First-principles data

An O atom (bonded to 2 In, 1 Ga and 1 Zn; 3.67 Å from the defect) at interstitial H (charge +1; as a hydroxyl; nearest metals In at 2.4 Å, In at 2.5 Å, Ga at 2.6 Å, In at 2.8 Å and In at 3.0 Å) in amorphous In-Ga-Zn oxide (In:Ga:Zn = 2:1:1) was studied in LAK on r²SCAN geometries (remark: such values missed their lab check; a learned potential made the glass), where its quadrupole coupling C_Q of ¹⁷O equals -2.14 MHz.
An O atom (bonded to 1 In and 2 Ga; 3.51 Å from the defect) at interstitial H (charge -1; as H on metal; nearest metals Zn at 1.7 Å, In at 2.1 Å, Zn at 2.9 Å, In at 2.9 Å and Ga at 3.3 Å) in amorphous InGaZnO4 of low density (4.75 g/cm³) was studied in DFT-r2SCAN (remark: such values missed their lab check; a learned potential made the glass; usually not the lowest form at this charge), where its quadrupole coupling C_Q of ¹⁷O equals 5.58 MHz and its field-gradient asymmetry η equals 0.52.
An O atom (bonded to 3 Ga; 3.94 Å from the defect) at interstitial H (charge +1; as a hydroxyl; nearest metals Ga at 2.4 Å, Ga at 2.5 Å, In at 2.5 Å, Ga at 2.8 Å and Ga at 2.9 Å) in amorphous indium gallium oxide with an atomic In:Ga ratio of 1:5 was studied in DFT-r2SCAN (remark: such values missed their lab check; a learned potential made the glass), where its quadrupole coupling C_Q of ¹⁷O equals 6.16 MHz and its field-gradient asymmetry η equals 0.65.
Within DFT-r2SCAN, an O atom (bonded to 1 In and 3 Zn; to 1 In, 1 Ga and 2 Zn without the defect; 2.70 Å from the defect) at an O vacancy holding one H (charge +1; as H on metal; the missing O was bonded to 1 In, 1 Ga and 2 Zn; nearest metals Zn at 1.9 Å, Ga at 1.9 Å, In at 2.2 Å, Zn at 2.4 Å and In at 3.4 Å) in amorphous In-Ga-Zn oxide (In:Ga:Zn = 1:1:2) (remark: such values missed their lab check; a learned potential made the glass) is found to have a quadrupole coupling C_Q of ¹⁷O of 2.01 MHz and a field-gradient asymmetry η of 0.19.
Within HSE06 on r²SCAN geometries, an O atom (bonded to 3 In; 3.77 Å from the defect) at interstitial H (charge -1; as a hydroxyl; nearest metals In at 2.6 Å, Ga at 2.7 Å, In at 2.7 Å, In at 2.7 Å and In at 2.8 Å) in amorphous mixed oxide of indium, gallium and zinc in the atomic proportions 10:1:1 (remark: such values missed their lab check; a learned potential made the glass; it may ionize in a larger cell; metals trap two of the electrons, and in HSE06 such forms are almost never as stable as charge +1) is found to have a quadrupole coupling C_Q of ¹⁷O of 4.74 MHz.
An O atom (bonded to 4 Zn; 3.42 Å from the defect) at an O vacancy holding one H (charge +1; as H on metal; the missing O was bonded to 1 In and 3 Zn; nearest metals Zn at 1.9 Å, In at 2.1 Å, Zn at 2.3 Å, Zn at 2.8 Å and Zn at 3.2 Å) in amorphous In-Zn oxide (In:Zn = 1:3) was studied in LAK on r²SCAN geometries (remark: such values missed their lab check; a learned potential made the glass), where its quadrupole coupling C_Q of ¹⁷O equals 3.32 MHz.
Within LAK on r²SCAN geometries, an O atom (bonded to 2 In and 1 Ga; 3.71 Å from the defect) at an O vacancy holding one H (charge +1; as H on metal; the missing O was bonded to 2 Ga and 1 Zn; nearest metals Ga at 1.9 Å, Zn at 1.9 Å, Ga at 2.4 Å, Ga at 3.7 Å and Zn at 3.9 Å) in amorphous In-Ga-Zn oxide (In:Ga:Zn = 1:3:2) (remark: such values missed their lab check; a learned potential made the glass) is found to have a quadrupole coupling C_Q of ¹⁷O of -3.68 MHz.
Within LAK on r²SCAN geometries, an O atom (bonded to 1 In, 1 Ga and 1 Zn; 3.44 Å from the defect) at interstitial H (charge -1; as H on metal; nearest metals Ga at 1.6 Å, In at 2.4 Å, Zn at 2.9 Å, Ga at 2.9 Å and Ga at 3.0 Å) in amorphous mixed oxide of indium, gallium and zinc in the atomic proportions 1:3:6 (remark: such values missed their lab check; a learned potential made the glass; usually not the lowest form at this charge) is found to have a quadrupole coupling C_Q of ¹⁷O of 5.44 MHz.
An O atom (bonded to 2 In and 2 Zn at 1.91 to 2.26 Å) in amorphous mixed oxide of indium, gallium and zinc in the atomic proportions 4:2:3 (defect-free, quenched sample 5) was studied in DFT-r2SCAN (remark: such values missed their lab check; a learned potential made the glass), where its quadrupole coupling C_Q of ¹⁷O equals 1.93 MHz and its field-gradient asymmetry η equals 0.74.